## OH-terminated α-cristobalite SiO$_{2}$(101) with 4.9 OH nm⁻² as single silanols, reaction O-W(NtBu)2(NMe2)* + H2O2 → O-W(NtBu)2(OOH)* + HNMe2 (co-reactant's ligand exchange; following O-H* + W(NtBu)2(NMe2)2 → O-W(NtBu)2(NMe2)* + HNMe2; the grafted W is bonded to one O of the surface), 1.63 nm² surface cell
HSE06-D3(BJ)//r2SCAN+rVV10 results
lowest unoccupied level of the slab (after the step, with any gaseous product gone, relative to vacuum): -1.61 eV

## otherwise uncovered GaP(110), reaction PH3(g) + CH3* → PH2* + CH4(g) (exchange with a surface group; the molecule's H atom bonds to the surface group's C atom, and the rest of the molecule stays on the surface) at a surface Ga atom, H on an adjacent P atom, 1.25 nm² surface cell
r2SCAN+rVV10 results
remark: its k-points omit Γ, so the gap may be too wide
lowest unoccupied level of the slab (after the step, with any gaseous product gone, relative to vacuum): -3.85 eV

## (0001)-oriented 4H-SiC in which every outermost silicon atom carries one hydrogen atom, etch step (*C)3Si• + BCl3(g) → (*C)3SiCl + BCl2(g) (the dangling bond taking Cl from BCl3), 0.98 nm² supercell
HSE06-D3(BJ)//r2SCAN+rVV10 results
remark: on the hexagonally stacked one of this polytype's two terraces
lowest unoccupied level of the slab (after the step, with any gaseous product gone, relative to vacuum): -3.25 eV

## otherwise H-covered Si(001)-2×1, reaction Ga(CH3)2* + H* → GaCH3* + CH4(g) (elimination from an adsorbed fragment; the group's CH3 leaves with the other site's H) at neighbouring atoms of two dimers in one row (Ge-Ga(CH3)2 and Ge-H), 2.36 nm² cell
HSE06-D3(BJ)//r2SCAN+rVV10 results
remark: its k-points omit Γ, so the gap may be too wide
lowest unoccupied level of the slab (after the step, with any gaseous product gone, relative to vacuum): -3.06 eV

## H-terminated diamond(111), one H per top-layer C atom, etch step (*C)3CH + NF2(g) → (*C)3C• + NHF2(g) (NF2• taking H), 0.88 nm² supercell
HSE06-D3(BJ)//r2SCAN+rVV10 results
remark: its k-points omit Γ, so the gap may be too wide
lowest unoccupied level of the slab (after the step, with any gaseous product gone, relative to vacuum): -1.51 eV

## hydroxylated α-Al$_{2}$O$_{3}$(0001) slab carrying 15.3 bridging OH groups per square nanometre, reaction O-Al(iBu)2* + H2O → O-Al(iBu)(OH)* + isobutane (co-reactant's ligand exchange; following O-H* + Al(iBu)3 → O-Al(iBu)2* + isobutane; the grafted Al is bonded to one O and one OH of the surface), 1.37 nm² surface cell
HSE06-D3(BJ)//r2SCAN+rVV10 results
lowest unoccupied level of the slab (after the step, with any gaseous product gone, relative to vacuum): -0.96 eV

## Ge(100)-(2×1), with one H on each dimer atom, etch step (*Ge)2(*GeH)Ge• + COF2(g) → (*Ge)2(*GeH)GeF + COF(g) (the dangling bond taking F from COF2), 1.28 nm² cell
HSE06-D3(BJ)//r2SCAN+rVV10 results
remark: its k-points omit Γ, so the gap may be too wide
lowest unoccupied level of the slab (after the step, with any gaseous product gone, relative to vacuum): -3.66 eV

## hydroxylated monoclinic HfO$_{2}$ (-111) with terminal and bridging OH densities of 2.3 and 2.3 nm⁻² respectively, reaction O-H* + ZnMe2 → O-ZnMe* + CH4 (first ligand exchange), 1.31 nm² surface cell
HSE06-D3(BJ)//r2SCAN+rVV10 results
remark: the reference surface relaxed to a lower form
lowest unoccupied level of the slab (after the step, with any gaseous product gone, relative to vacuum): -1.44 eV

## H-covered Si0.25Ge0.75(001)-2×1, strained to the lattice of Si (−3.0%), reaction H* + H* → H2(g) (recombinative desorption) at neighbouring atoms of two dimers in one row (Si-H and Si-H), 2.36 nm² surface cell
r2SCAN+rVV10 results
remark: its k-points omit Γ, so the gap may be too wide; one random arrangement of the alloy
lowest unoccupied level of the slab (after the step, with any gaseous product gone, relative to vacuum): -3.87 eV

## β-Si$_{3}$N$_{4}$(0001) (NH$_{2}$: 6.0/nm², NH: 6.0/nm²), reaction Si-N-H* + AlCl3 → Si-N-AlCl2* + HCl (next cycle's ligand exchange; following N-H* + SiCl4 → N-SiCl3* + HCl and then N-SiCl3* + NH3 → N-SiCl2(NH2)* + HCl and then N-SiCl2(NH2)* + NH3 → N-SiCl(NH2)2* + HCl and then N-SiCl(NH2)2* + NH3 → N-Si(NH2)3* + HCl; the grafted Si is bonded to one NH of the surface), 1.50 nm² surface cell
HSE06-D3(BJ)//r2SCAN+rVV10 results
lowest unoccupied level of the slab (after the step, with any gaseous product gone, relative to vacuum): -1.28 eV